Calculations on amorphous aluminum silicon hafnium oxide (Al₀.₅₂Si₀.₃₅Hf₀.₁₃O₁.₇₄) with r²SCAN+rVV10 (remark: a learned potential made the glass; this method failed its lab check; its conductivities tend to be low) yield an Allen–Feldman κ at 600 K of 1.17 W/m·K. With r²SCAN+rVV10, we obtain for a-SiB₀.₃₁₄C₁.₃₁₄N₀.₂₂₉ (2.866 g/cc) (remark: a learned potential made the glass; this method failed its lab check; its conductivities tend to be low) an Allen–Feldman κ at 600 K of 1.74 W/m·K. With r²SCAN+rVV10, we obtain for amorphous Lu37Hf34Ti29 oxide (remark: a learned potential made the glass; this method failed its lab check; its conductivities tend to be low) an Allen–Feldman κ at 100 K of 0.372 W/m·K, an Allen–Feldman κ at 150 K of 0.512 W/m·K, an Allen–Feldman κ at 200 K of 0.620 W/m·K, an Allen–Feldman κ at 250 K of 0.700 W/m·K, an Allen–Feldman κ at 400 K of 0.832 W/m·K and an Allen–Feldman κ at 500 K of 0.874 W/m·K. With r²SCAN+rVV10, we obtain for amorphous Hf61Ti39 oxide (remark: a learned potential made the glass; this method failed its lab check; its conductivities tend to be low) an Allen–Feldman κ at 600 K of 1.07 W/m·K. Calculations on amorphous Si48Al32Y20 oxide with r²SCAN+rVV10 (remark: a learned potential made the glass; this method failed its lab check; its conductivities tend to be low) yield an Allen–Feldman κ at 100 K of 0.416 W/m·K, an Allen–Feldman κ at 150 K of 0.581 W/m·K, an Allen–Feldman κ at 200 K of 0.697 W/m·K, an Allen–Feldman κ at 250 K of 0.782 W/m·K, an Allen–Feldman κ at 400 K of 0.928 W/m·K and an Allen–Feldman κ at 500 K of 0.979 W/m·K. With r²SCAN+rVV10, we obtain for a-SiN₁.₂₂₂ (2.805 g/cc) (remark: a learned potential made the glass; this method failed its lab check; its conductivities tend to be low) an Allen–Feldman κ at 100 K of 0.520 W/m·K, an Allen–Feldman κ at 150 K of 0.844 W/m·K, an Allen–Feldman κ at 200 K of 1.09 W/m·K, an Allen–Feldman κ at 250 K of 1.28 W/m·K, an Allen–Feldman κ at 400 K of 1.59 W/m·K and an Allen–Feldman κ at 500 K of 1.70 W/m·K. Calculations on amorphous hafnium magnesium aluminum oxide (Hf₀.₇₄Mg₀.₁₉Al₀.₀₇O₁.₇₇₅) with r²SCAN+rVV10 (remark: a learned potential made the glass; this method failed its lab check; its conductivities tend to be low) yield an Allen–Feldman κ at 600 K of 1.01 W/m·K. Calculations on amorphous silicon magnesium aluminum oxide (Si₀.₅₉Mg₀.₃₃Al₀.₀₈O₁.₆₃) with r²SCAN+rVV10 (remark: a learned potential made the glass; this method failed its lab check; its conductivities tend to be low) yield an Allen–Feldman κ at 600 K of 1.21 W/m·K. Calculations on amorphous boron phosphorus aluminum oxide (B₀.₅₉P₀.₂₃Al₀.₁₈O₁.₇₃) with r²SCAN+rVV10 (remark: a learned potential made the glass; this method failed its lab check; its conductivities tend to be low) yield an Allen–Feldman κ at 600 K of 0.856 W/m·K. Calculations on amorphous Ag20Ge12Si11S57 with r²SCAN+rVV10 (remark: a learned potential made the glass; this method failed its lab check; its conductivities tend to be low) yield an Allen–Feldman κ at 100 K of 0.182 W/m·K, an Allen–Feldman κ at 150 K of 0.204 W/m·K, an Allen–Feldman κ at 200 K of 0.215 W/m·K, an Allen–Feldman κ at 250 K of 0.221 W/m·K, an Allen–Feldman κ at 400 K of 0.229 W/m·K and an Allen–Feldman κ at 500 K of 0.231 W/m·K. With r²SCAN+rVV10, we obtain for amorphous zinc silicon oxide (Zn₀.₇₈Si₀.₂₂O₁.₂₂) (remark: a learned potential made the glass; this method failed its lab check; its conductivities tend to be low) an Allen–Feldman κ at 600 K of 0.768 W/m·K. Calculations on a-AlSiON (20.6 at.% Al, 19.8 at.% Si, 37.5 at.% O and 22 at.% N) with r²SCAN+rVV10 (remark: a learned potential made the glass; this method failed its lab check; its conductivities tend to be low) yield an Allen–Feldman κ at 100 K of 0.492 W/m·K, an Allen–Feldman κ at 150 K of 0.769 W/m·K, an Allen–Feldman κ at 200 K of 0.978 W/m·K, an Allen–Feldman κ at 250 K of 1.13 W/m·K, an Allen–Feldman κ at 400 K of 1.40 W/m·K and an Allen–Feldman κ at 500 K of 1.50 W/m·K. Calculations on amorphous Si71P18Y11 oxide with r²SCAN+rVV10 (remark: a learned potential made the glass; this method failed its lab check; its conductivities tend to be low) yield an Allen–Feldman κ at 100 K of 0.399 W/m·K, an Allen–Feldman κ at 150 K of 0.536 W/m·K, an Allen–Feldman κ at 200 K of 0.631 W/m·K, an Allen–Feldman κ at 250 K of 0.702 W/m·K, an Allen–Feldman κ at 400 K of 0.833 W/m·K and an Allen–Feldman κ at 500 K of 0.883 W/m·K. Calculations on amorphous Sn71Zr29 oxide with r²SCAN+rVV10 (remark: a learned potential made the glass; this method failed its lab check; its conductivities tend to be low) yield an Allen–Feldman κ at 600 K of 1.02 W/m·K. Calculations on a-S-Sb-Te-Ge (19 at.% Sb, 18 at.% Te and 8 at.% Ge, balance S) with r²SCAN+rVV10 (remark: a learned potential made the glass; this method failed its lab check; its conductivities tend to be low) yield an Allen–Feldman κ at 600 K of 0.168 W/m·K. Calculations on amorphous aluminum boron calcium silicon oxide (Al₀.₃₉B₀.₂₂Ca₀.₂Si₀.₁₉O₁.₄₉₅) with r²SCAN+rVV10 (remark: a learned potential made the glass; this method failed its lab check; its conductivities tend to be low) yield an Allen–Feldman κ at 100 K of 0.443 W/m·K, an Allen–Feldman κ at 150 K of 0.623 W/m·K, an Allen–Feldman κ at 200 K of 0.746 W/m·K, an Allen–Feldman κ at 250 K of 0.832 W/m·K, an Allen–Feldman κ at 400 K of 0.975 W/m·K and an Allen–Feldman κ at 500 K of 1.02 W/m·K. With r²SCAN+rVV10, we obtain for a-Se-Ge-Ga-Te (31 at.% Ge, 11 at.% Ga and 10 at.% Te, balance Se) (remark: a learned potential made the glass; this method failed its lab check; its conductivities tend to be low) an Allen–Feldman κ at 600 K of 0.181 W/m·K. Calculations on amorphous La56Al44 oxide with r²SCAN+rVV10 (remark: a learned potential made the glass; this method failed its lab check; its conductivities tend to be low) yield an Allen–Feldman κ at 100 K of 0.394 W/m·K, an Allen–Feldman κ at 150 K of 0.538 W/m·K, an Allen–Feldman κ at 200 K of 0.638 W/m·K, an Allen–Feldman κ at 250 K of 0.706 W/m·K, an Allen–Feldman κ at 400 K of 0.813 W/m·K and an Allen–Feldman κ at 500 K of 0.845 W/m·K. With r²SCAN+rVV10, we obtain for amorphous tantalum hafnium zirconium niobium oxide (Ta₀.₅₅Hf₀.₂₇Zr₀.₁Nb₀.₀₈O₂.₃₁₅) (remark: a learned potential made the glass; this method failed its lab check; its conductivities tend to be low) an Allen–Feldman κ at 100 K of 0.365 W/m·K, an Allen–Feldman κ at 150 K of 0.494 W/m·K, an Allen–Feldman κ at 200 K of 0.590 W/m·K, an Allen–Feldman κ at 250 K of 0.661 W/m·K, an Allen–Feldman κ at 400 K of 0.784 W/m·K and an Allen–Feldman κ at 500 K of 0.824 W/m·K. With r²SCAN+rVV10, we obtain for amorphous indium germanium tin zinc oxide (In₀.₄₆Ge₀.₂₂Sn₀.₁₉Zn₀.₁₃O₁.₆₄) (remark: a learned potential made the glass; this method failed its lab check; its conductivities tend to be low) an Allen–Feldman κ at 600 K of 0.856 W/m·K. Calculations on a-SiMgON (29.3 at.% Si, 13.2 at.% Mg, 28.7 at.% O and 28.7 at.% N) with r²SCAN+rVV10 (remark: a learned potential made the glass; this method failed its lab check; its conductivities tend to be low) yield an Allen–Feldman κ at 100 K of 0.485 W/m·K, an Allen–Feldman κ at 150 K of 0.743 W/m·K, an Allen–Feldman κ at 200 K of 0.932 W/m·K, an Allen–Feldman κ at 250 K of 1.07 W/m·K, an Allen–Feldman κ at 400 K of 1.31 W/m·K and an Allen–Feldman κ at 500 K of 1.39 W/m·K. Calculations on a-Si₀.₂₀₃B₀.₄₅₆N₀.₃₄₂:H (21 at.% H, 2.786 g/cc) with r²SCAN+rVV10 (remark: a learned potential made the glass; the glass is under strong stress; this method failed its lab check; its conductivities tend to be low) yield an Allen–Feldman κ at 100 K of 0.439 W/m·K, an Allen–Feldman κ at 150 K of 0.724 W/m·K, an Allen–Feldman κ at 200 K of 0.956 W/m·K, an Allen–Feldman κ at 250 K of 1.14 W/m·K, an Allen–Feldman κ at 400 K of 1.47 W/m·K and an Allen–Feldman κ at 500 K of 1.59 W/m·K. With r²SCAN+rVV10, we obtain for a-IGTO (In:Sn:Ga = 77:17:6) (remark: a learned potential made the glass; this method failed its lab check; its conductivities tend to be low) an Allen–Feldman κ at 600 K of 0.903 W/m·K. Calculations on amorphous tantalum aluminum germanium oxide (Ta₀.₅₁Al₀.₂₆Ge₀.₂₃O₂.₁₂₅) with r²SCAN+rVV10 (remark: a learned potential made the glass; this method failed its lab check; its conductivities tend to be low) yield an Allen–Feldman κ at 600 K of 0.797 W/m·K.